Computed values

## Ni6TaV in Cmmm, No. 65, ε_[100] = +1%, uniaxial
r²SCAN results
d_max from V to its first coordination shell: 2.535 angstrom
mean transverse normal strain: -0.275 %

## Au5V in P2/m, No. 10, biaxial ε∥ = +0.75%, (001) plane
r²SCAN results
d_max from V to its first coordination shell: 2.926 angstrom
strain along the (001) plane normal: -1.108 %

## MoO8V2 in Cmm2, No. 35, ε_[001] = -1%, uniaxial
r²SCAN results
d_max from V to its first coordination shell: 2.006 angstrom
mean transverse normal strain: 0.118 %

## B8NbV in C2/m, No. 12, pressurized to 6 GPa
r²SCAN results
d_max from V to its first coordination shell: 2.303 angstrom
volumetric change: -2.305 %

## V3Cu in Cmmm, at 10 GPa
r²SCAN results
d_max from V to its first coordination shell: 3.035 angstrom
volumetric change: -4.781 %

## Ta2NbV3Mn6 in Cmmm, +3% biaxial strain in the (010) plane
r²SCAN results
d_max from V to its first coordination shell: 2.588 angstrom
strain along the (010) plane normal: -2.734 %

## AuPtRuV in Pmmm, No. 47, biaxial ε∥ = -1.5%, (100) plane
r²SCAN results
remark: doubtful
d_max from V to its first coordination shell: 2.781 angstrom
strain along the (100) plane normal: 1.741 %

## PdV5 in Cmmm, No. 65, ε_[001] = -0.75%, uniaxial
r²SCAN results
d_max from V to its first coordination shell: 3.090 angstrom
mean transverse normal strain: 0.243 %

## Mo2S8TaV in Pmm2, No. 25
r²SCAN+D3(BJ) results
d_max from V to its first coordination shell: 2.375 angstrom

## GaTaV in Imma, No. 74, biaxial ε∥ = -1%, (100) plane
r²SCAN results
d_max from V to its first coordination shell: 2.518 angstrom
strain along the (100) plane normal: 0.880 %

## RhV in Cmmm, No. 65, ε_[001] = +1.6%, uniaxial
r²SCAN results
d_max from V to its first coordination shell: 2.832 angstrom
mean transverse normal strain: -0.406 %

## Ag2VPO6 in C2/m, +2% biaxial strain in the (010) plane
r²SCAN results
d_max from V to its first coordination shell: 1.692 angstrom
strain along the (010) plane normal: -0.972 %

## VClBr3 in Pmn21, at 3 GPa
r²SCAN+D3(BJ) results
d_max from V to its first coordination shell: 2.266 angstrom
volumetric change: -17.73 %

## Cs2FI3V in Immm, No. 71
HSE results
d_max from V to its first coordination shell: 2.153 angstrom

## SiV5 in Cmmm, No. 65, pressurized to 3 GPa
r²SCAN results
d_max from V to its first coordination shell: 3.105 angstrom
volumetric change: -1.444 %

## P2V in C2/m, No. 12, ε_[001] = +1.6%, uniaxial
r²SCAN results
d_max from V to its first coordination shell: 3.102 angstrom
mean transverse normal strain: -0.287 %

## NiV in P21/m, No. 11, ε_[010] = +1.6%, uniaxial
r²SCAN results
d_max from V to its first coordination shell: 2.752 angstrom
mean transverse normal strain: -0.394 %